formula  system  functional  remark  result
bare Ru(0001) surface  tricarbonyl(trimethylenemethane)ruthenium adsorbed on a full inhibitor layer of pinacolborane (bound by HBpin → BC6H12O2* + ½ H2; 2.5 per nm²), in-plane cell area 1.57 nm²  r²SCAN+rVV10  -  shortest carbon–hydrogen distance, from the molecule to an inhibitor 2.57 Å; z-position of the precursor Ru relative to the top heavy atom of the undisturbed layer 2.5 Å; total Bader charge of the adsorbed molecule -0.02 e
hydroxylated monoclinic ZrO2 (-111) surface with a bridging OH density of 4.5 nm⁻²  reaction Si(nPr)(OMe)3 → Si(nPr)(OMe)2* + OMe* (with one of the surface's OH pulled off it and onto the Si; Si(nPr)(OMe)3 = trimethoxy(propyl)silane), in-plane cell area 1.33 nm², pressure of the gas 10 Pa  transition-state theory on r²SCAN+rVV10  this method missed its lab check on sticking probabilities; a higher saddle may lie on the way; includes a rearrangement of the surface; with estimated vibrations  log₁₀ of the Arrhenius prefactor for the surface reaction starting from the adsorbed state, in s⁻¹, at 250 °C 12.8; log10 k_fwd (k_fwd in s⁻¹, adsorbed reactant) at 250 °C 6.5
bare TiN(100)  reaction [CH3O3S]* + Ru(tmm)(CO)3 → [CH3O3S]Ru(tmm)(CO)2* + CO (Ru(tmm)(CO)3 = tricarbonyl(trimethylenemethane)ruthenium) at a full inhibitor layer of methanesulfonic acid (bound by MeSO3H → CH3SO3* + ½ H2; 5.6 per nm²), 1.78 nm² cell  optB88-vdW//r²SCAN+rVV10  not checked against measurements; its electronic state is in doubt  energy barrier with respect to the adsorbed state 1.76 eV
a-HfO2 substrate with 6.7 OH per nm² after the Ru(PhEt)(Et-chd) precursor has reacted with a surface O-H group to give bound O-Ru(PhEt)(Et-chd·H)  H2 adsorbed, in-plane cell area 1.19 nm², pressure of the gas 10 Pa  transition-state theory on optB88-vdW//r²SCAN+rVV10  not checked against measurements; one patch of a glass that a learned potential made; the precursor's own reaction is doubtful  log10 of the equilibrium fractional coverage by the intact molecule at 250 °C, ignoring reactions -7.1
bare Mo(110) surface  reaction Ta(NtBu)(NMe2)3 → Ta(NtBu)(NMe2)2* + NMe2* (Ta(NtBu)(NMe2)3 = (tert-butylimido)tris(dimethylamido)tantalum) at a full inhibitor layer of butanethiol (bound by BuSH → C4H9S* + ½ H2; 5.9 per nm²), less one molecule per cell,, in-plane cell area 1.54 nm²  optB88-vdW//r²SCAN+rVV10  not checked against measurements; from a constrained structure, not a true saddle; the inhibitors move aside, over an unknown barrier  E_TS − E(separated reactants) 5.17 eV; TS energy on the inhibited surface relative to that on the uninhibited surface, each at its best site 8.62 eV
bare W(110) surface  (cyclopentadienyl)tris(dimethylamido)hafnium adsorbed on a full inhibitor layer of butyltrihydroxysilane (bound by Si(nBu)(OH)3 → SiC4H11O3* + ½ H2; 5.4 per nm²), less one molecule per cell,, in-plane cell area 1.48 nm²  transition-state theory on r²SCAN+rVV10  not checked against measurements; the reference layer relaxed to a lower form; with estimated vibrations  Arrhenius activation energy for molecular desorption (250 °C) 0.64 eV; log10 of the pre-exponential factor for molecular desorption in s⁻¹ at 250 °C 19.1; log10 of the rate coefficient for molecular desorption in s⁻¹ at 150 °C 11.5; log10 of the rate coefficient for molecular desorption in s⁻¹ at 250 °C 12.9
bare Cu(100) surface  reaction Ru(tmm)(CO)3 → Ru(tmm)(CO)2* + CO* (Ru(tmm)(CO)3 = tricarbonyl(trimethylenemethane)ruthenium) at a full inhibitor layer of aniline (bound by aniline → C6H6N* + ½ H2; 3.9 per nm²), less one molecule per cell,, in-plane cell area 1.01 nm², pressure of the gas 10 Pa  transition-state theory on rev-vdW-DF2//r²SCAN+rVV10  not checked against measurements; from a constrained structure, not a true saddle; the inhibitors move aside, over an unknown barrier; the product can fall back, so it assumes a further step that takes 1 s; the top may be a constrained point on the way into the layer; with estimated vibrations  log10 of the site-normalised net rate (s⁻¹) at 150 °C, parallel reactions not considered -15.5; log10 of the site-normalised net rate (s⁻¹) at 250 °C, parallel reactions not considered -15.0; log10 of the site-normalised net rate (s⁻¹) at 350 °C, parallel reactions not considered -14.6
a-Si3N4 surface bearing 4.3 NH2 groups and 4.3 NH groups per nm²  reaction N-H* + MoCp2H2 → N-MoH2(C5H5)* + CpH (MoCp2H2 = bis(cyclopentadienyl)dihydridomolybdenum) at a full inhibitor layer of acetic acid (bound by AcOH + NH2* → C2H3O2* + NH3; 4.3 per nm²), less one molecule per cell,, in-plane cell area 1.16 nm²  r²SCAN+rVV10  one patch of a glass that a learned potential made; the slab has a lower form  Bader charge on the reacting N atom in the transition state -1.66 e; Bader charge on the reacting H atom in the transition state 0.30 e; Bader charge on the reacting Mo atom in the transition state 1.42 e; Bader charge on the reacting C atom in the transition state -0.15 e
(101) surface of α-cristobalite SiO2 at a coverage of 4.9 OCH3 nm⁻²  Mo(CO)6 adsorbed, in-plane cell area 1.63 nm², pressure of the gas 10 Pa  transition-state theory on rev-vdW-DF2//r²SCAN+rVV10  not checked against measurements; a lower, reacted state exists  log10 of the equilibrium fractional coverage by the intact molecule at 250 °C, ignoring reactions -10.2
non-crystalline Al2O3 with 7.2 surface OH groups per square nanometer  reaction [C8H18O3P]* + Mo(CO)6 → [C8H18O3P]Mo(CO)5* + CO at a full inhibitor layer of octylphosphonic acid (bound by OctPO3H2 → OctPO3H2*; 4.5 per nm²), less one molecule per cell,, in-plane cell area 1.11 nm², pressure of the gas 10 Pa  transition-state theory on ωB97M-V//r²SCAN+rVV10  not checked against measurements; one patch of a glass that a learned potential made; the reference layer relaxed to a lower form; the slab has a lower form; with estimated vibrations  Arrhenius activation energy of the reaction from the adsorbed state at 250 °C 1.63 eV; log10 k_fwd (k_fwd in s⁻¹, adsorbed reactant) at 250 °C -3.4; log10 of the reverse rate constant in s⁻¹ at 250 °C 10.0; log10 of the reaction probability per impingement at T = 250 °C -14.3